r²SCAN predicts that C interstitial at the coincidence-site-lattice interface between RuAl(110) and Ta-terminated TaN(0001) with the WC structure (ground-state solute site, one solute per 1.51 nm² of interface, lattice-matched at 6:10 surface cells with a 24.7° twist, TaN strained by 1.6% and -0.5%) (remark: an idealized interface, with no sites tried inside the TaN) has a shortest C-Ru distance from the solute of 1.94 Å, a shortest C-Al distance from the solute of 1.98 Å, a shortest C-Ta distance from the solute of 2.06 Å, a q_Bader of the C solute of -1.75 e and a site volume of the C solute from Voronoi tessellation of 9.5 Å³.
r²SCAN gives C solute at the (10-13)[1-210] symmetrical tilt grain boundary in hcp Ru (lowest-energy site, one solute atom per 0.67 nm²) a shortest C-Ru distance from the solute of 2.09 Å, a q_Bader of the C solute of -0.87 e and a site volume of the C solute from Voronoi tessellation of 8.7 Å³.
r²SCAN gives C segregant at the Ti-terminated Ru(0001)/TiN(111) coincidence interface (ground-state solute site, one solute per 1.01 nm² of interface, lattice-matched at 16:13 surface cells with a 13.9° twist, TiN strained by 0.3% and 0.3%) (remark: an idealized interface, with no sites tried inside the TiN) a shortest C-Ru distance from the solute of 1.92 Å, a shortest C-Ti distance from the solute of 2.05 Å, a q_Bader of the C solute of -1.31 e and a site volume of the C solute from Voronoi tessellation of 8.7 Å³.